| Formula | Symmetry | Functional | Remark | Result |
|---|---|---|---|---|
| Sc4Au4CuAg3 | I4mm | PET-MAD-S 1.6 (machine-learned potential) | - | Voigt–Reuss–Hill shear modulus 40.14 GPa; Young's modulus E in the Hill approximation 106.6 GPa; Γ-point frequency of the computational cell's topmost phonon branch 235.0 1/cm; ΔE_mix vs. P4/mmm ScAuAg and P4/mmm ScAuCu 8.323 meV per atom; Poisson's ratio from the Hill-averaged bulk and shear moduli 0.328; v_L (polycrystal) 3.890 km/s |
| TaPtAl | F-43m | DFT-LDA | - | Voigt–Reuss–Hill shear modulus 86.15 GPa; Young's modulus E in the Hill approximation 225.5 GPa; C11 283.9 GPa; C12 152.7 GPa; C44 103.4 GPa |
| Ga3In4N3As4 | R3m, #160 | PET-OMAD-S (machine-learned potential) | - | Voigt–Reuss–Hill shear modulus 25.20 GPa; Young's modulus E in the Hill approximation 68.20 GPa; C11 107.1 GPa; C12 63.87 GPa; C13 49.99 GPa; C33 158.3 GPa |
| Pd3Ni3CuAu2In3 | P-1 | SevenNet-0 (machine-learned potential) | doubtful: it relaxed to a cell whose proportions differ from the given one's by over 8% | Voigt–Reuss–Hill shear modulus 22.58 GPa; Young's modulus E in the Hill approximation 64.23 GPa; Γ-point frequency of the computational cell's topmost phonon branch 201.4 1/cm; ΔE_mix vs. Pmmm PdNiAuIn and Pmmm PdNiCuIn 1.624 meV per atom; Poisson's ratio from the Hill-averaged bulk and shear moduli 0.422; v_L (polycrystal) 3.813 km/s |
| CaAgO2 | C2/m | DFT (PBEsol) | - | Voigt–Reuss–Hill shear modulus 45.33 GPa; Young's modulus E in the Hill approximation 118.8 GPa; Γ-point frequency of the computational cell's topmost phonon branch 476.3 1/cm; Poisson's ratio from the Hill-averaged bulk and shear moduli 0.310; v_L (polycrystal) 5.381 km/s; transverse sound velocity v_t of the polycrystalline aggregate 2.823 km/s |
| Ag2Si | R-3m, #166 | MACE-MPA-0 (machine-learned potential) | - | Voigt–Reuss–Hill shear modulus 16.98 GPa; Young's modulus E in the Hill approximation 47.64 GPa; C11 115.5 GPa; C12 76.73 GPa; C13 57.99 GPa; C33 120.0 GPa |
| Cd4Zn2Te5Se | Cm, #8 | PET-MAD-S 1.6 (machine-learned potential) | - | Voigt–Reuss–Hill shear modulus 14.99 GPa; Young's modulus E in the Hill approximation 40.18 GPa; Γ-point frequency of the computational cell's topmost phonon branch 198.0 1/cm; ΔE_mix vs. Cm Cd6Te5Se and Cm Zn6Te5Se 7.170 meV per atom; Poisson's ratio from the Hill-averaged bulk and shear moduli 0.340; v_L (polycrystal) 3.307 km/s |
| WV3N4 | Pmm2 | MACE-MPA-0 (machine-learned potential) | - | Voigt–Reuss–Hill shear modulus 124.5 GPa; Young's modulus E in the Hill approximation 327.1 GPa; Poisson's ratio from the Hill-averaged bulk and shear moduli 0.313; v_L (polycrystal) 7.145 km/s; transverse sound velocity v_t of the polycrystalline aggregate 3.726 km/s; Debye characteristic temperature from elastic data 594.8 K |
| In2Ga2Te5Se | Cm, #8 | rVV10 | - | Voigt–Reuss–Hill shear modulus 10.15 GPa; Young's modulus E in the Hill approximation 27.35 GPa; Poisson's ratio from the Hill-averaged bulk and shear moduli 0.347 |
| Au2GaAlO4 | Pmma | PET-OMAD-S (machine-learned potential) | - | Voigt–Reuss–Hill shear modulus 69.05 GPa; Young's modulus E in the Hill approximation 183.0 GPa; Poisson's ratio from the Hill-averaged bulk and shear moduli 0.325; v_L (polycrystal) 5.161 km/s; transverse sound velocity v_t of the polycrystalline aggregate 2.627 km/s; Debye characteristic temperature from elastic data 388.2 K |
| NiSrTeO6 | P312, #149 | SevenNet-0+D3(BJ) (machine-learned potential) | - | Voigt–Reuss–Hill shear modulus 33.93 GPa; Young's modulus E in the Hill approximation 90.29 GPa; C11 167.3 GPa; C12 90.91 GPa; C13 57.67 GPa; C33 98.80 GPa |
| V4C3 | C2/m | PET-MAD-S 1.6 (machine-learned potential) | - | Voigt–Reuss–Hill shear modulus 132.1 GPa; Young's modulus E in the Hill approximation 331.5 GPa; Poisson's ratio from the Hill-averaged bulk and shear moduli 0.255; v_L (polycrystal) 8.334 km/s; transverse sound velocity v_t of the polycrystalline aggregate 4.782 km/s; Debye characteristic temperature from elastic data 737.9 K |
| PdBa2Se | R-3m, #166 | PET-OMat-S (machine-learned potential) | - | Voigt–Reuss–Hill shear modulus 16.58 GPa; Young's modulus E in the Hill approximation 42.03 GPa; C11 50.61 GPa; C12 16.99 GPa; C13 21.96 GPa; C33 48.57 GPa |
| Ti2TaSn | P4/mmm | PET-OMat-S (machine-learned potential) | - | Voigt–Reuss–Hill shear modulus 57.70 GPa; Young's modulus E in the Hill approximation 150.3 GPa; C11 172.2 GPa; C12 122.6 GPa; C13 86.64 GPa; C33 207.7 GPa |
| Hf2Ge2SeS | P4mm | N12 | - | Voigt–Reuss–Hill shear modulus 85.12 GPa; Young's modulus E in the Hill approximation 210.2 GPa; C11 229.4 GPa; C12 91.67 GPa; C13 83.07 GPa; C33 215.5 GPa |
| Pb2Sn3SeTe4 | C2/m, #12 | PET-OMat-S (machine-learned potential) | - | Voigt–Reuss–Hill shear modulus 19.54 GPa; Young's modulus E in the Hill approximation 50.21 GPa; Γ-point frequency of the computational cell's topmost phonon branch 114.9 1/cm; ΔE_mix vs. C2/m Pb5SeTe4 and C2/m Sn5SeTe4 2.625 meV per atom; Poisson's ratio from the Hill-averaged bulk and shear moduli 0.285; v_L (polycrystal) 3.073 km/s |
| RhK2O2F | P-3m1, #164 | SevenNet-0 (machine-learned potential) | - | Voigt–Reuss–Hill shear modulus 32.74 GPa; Young's modulus E in the Hill approximation 85.28 GPa; C11 125.8 GPa; C12 46.30 GPa; C13 44.09 GPa; C33 127.5 GPa |
| Cd4CaSe4Te | Cm, #8 | SevenNet-l3i5 (machine-learned potential) | - | Voigt–Reuss–Hill shear modulus 21.67 GPa; Young's modulus E in the Hill approximation 57.30 GPa; Γ-point frequency of the computational cell's topmost phonon branch 183.4 1/cm; Poisson's ratio from the Hill-averaged bulk and shear moduli 0.322; v_L (polycrystal) 3.682 km/s; transverse sound velocity v_t of the polycrystalline aggregate 1.887 km/s |
| YAgSe2 | C2 | PET-OMAD-S (machine-learned potential) | - | Voigt–Reuss–Hill shear modulus 20.01 GPa; Young's modulus E in the Hill approximation 54.06 GPa; Poisson's ratio from the Hill-averaged bulk and shear moduli 0.351; v_L (polycrystal) 3.761 km/s; transverse sound velocity v_t of the polycrystalline aggregate 1.804 km/s; Debye characteristic temperature from elastic data 209.5 K |
| AlPdMg2 | P63/mmc, #194 | PET-OMat-S (machine-learned potential) | - | Voigt–Reuss–Hill shear modulus 42.99 GPa; Young's modulus E in the Hill approximation 108.4 GPa; C11 146.3 GPa; C12 64.40 GPa; C13 39.15 GPa; C33 113.6 GPa |
| NiYSi | P4/nmm, #129 | PET-OMat-S (machine-learned potential) | - | Voigt–Reuss–Hill shear modulus 51.55 GPa; Young's modulus E in the Hill approximation 131.5 GPa; C11 170.5 GPa; C12 43.09 GPa; C13 76.80 GPa; C33 145.3 GPa |
| GaAlY2O4S2 | I4mm, #107 | MACE-MPA-0+D3(BJ) (machine-learned potential) | - | Voigt–Reuss–Hill shear modulus 64.54 GPa; Young's modulus E in the Hill approximation 164.9 GPa; Γ-point frequency of the computational cell's topmost phonon branch 672.9 1/cm; ΔE_mix vs. P4mm YAlO2S and P4mm YGaO2S 0.352 meV per atom; Poisson's ratio from the Hill-averaged bulk and shear moduli 0.278; v_L (polycrystal) 6.833 km/s |
| ZnMgHg4SeTe5 | Cm, #8 | SevenNet-l3i5 (machine-learned potential) | - | Voigt–Reuss–Hill shear modulus 12.76 GPa; Young's modulus E in the Hill approximation 34.19 GPa; Γ-point frequency of the computational cell's topmost phonon branch 235.5 1/cm; ΔE_mix vs. Cm Hg4Zn2SeTe5 and Cm Hg4Mg2SeTe5 -7.660 meV per atom; Poisson's ratio from the Hill-averaged bulk and shear moduli 0.340; v_L (polycrystal) 2.845 km/s |
| Sn2Pb5S5Se2 | R3m, #160 | MACE-MPA-0 (machine-learned potential) | - | Voigt–Reuss–Hill shear modulus 21.57 GPa; Young's modulus E in the Hill approximation 56.11 GPa; C11 75.14 GPa; C12 29.29 GPa; C13 37.50 GPa; C33 63.27 GPa |
| AgTaTiC | R3m, #160 | PET-MAD-S 1.6 (machine-learned potential) | - | Voigt–Reuss–Hill shear modulus 47.86 GPa; Young's modulus E in the Hill approximation 130.0 GPa; C11 267.3 GPa; C12 109.5 GPa; C13 101.3 GPa; C33 225.2 GPa |
| Pb2CdSnSe4 | P2/m | MACE-MPA-0 (machine-learned potential) | - | Voigt–Reuss–Hill shear modulus 18.85 GPa; Young's modulus E in the Hill approximation 49.79 GPa; Poisson's ratio from the Hill-averaged bulk and shear moduli 0.321; v_L (polycrystal) 3.153 km/s; transverse sound velocity v_t of the polycrystalline aggregate 1.619 km/s; Debye characteristic temperature from elastic data 178.3 K |
| InZr2C | R3m, #160 | PET-MAD-S 1.6 (machine-learned potential) | - | Voigt–Reuss–Hill shear modulus 65.92 GPa; Young's modulus E in the Hill approximation 163.3 GPa; C11 221.0 GPa; C12 62.54 GPa; C13 48.56 GPa; C33 181.6 GPa |
| ZnTi4SiC2 | P-6m2, #187 | PET-OMat-S (machine-learned potential) | - | Voigt–Reuss–Hill shear modulus 86.15 GPa; Young's modulus E in the Hill approximation 213.3 GPa; C11 271.6 GPa; C12 86.05 GPa; C13 63.22 GPa; C33 254.5 GPa |
| CoPdNi4 | P3m1 | PET-OMat-S (machine-learned potential) | - | Voigt–Reuss–Hill shear modulus 86.14 GPa; Young's modulus E in the Hill approximation 225.2 GPa; C11 336.3 GPa; C12 138.5 GPa; C13 112.3 GPa; C33 354.2 GPa |
| Sr3AlPO3 | P63/mmc | SevenNet-0 (machine-learned potential) | - | Voigt–Reuss–Hill shear modulus 20.24 GPa; Young's modulus E in the Hill approximation 51.89 GPa; C11 77.52 GPa; C12 38.24 GPa; C13 17.44 GPa; C33 62.80 GPa |
| Sn2SrTe3 | P-3m1, #164 | PET-OMAD-S (machine-learned potential) | - | Voigt–Reuss–Hill shear modulus 22.15 GPa; Young's modulus E in the Hill approximation 55.83 GPa; C11 66.93 GPa; C12 17.78 GPa; C13 31.55 GPa; C33 53.76 GPa |
| Al2GaIn2As5 | Imm2, #44 | PET-MAD-S 1.6+D3(BJ) (machine-learned potential) | - | Voigt–Reuss–Hill shear modulus 33.47 GPa; Young's modulus E in the Hill approximation 85.59 GPa; Poisson's ratio from the Hill-averaged bulk and shear moduli 0.279; hardness (Vickers, empirical estimate) 5.054 GPa; v_L (polycrystal) 4.712 km/s; transverse sound velocity v_t of the polycrystalline aggregate 2.610 km/s |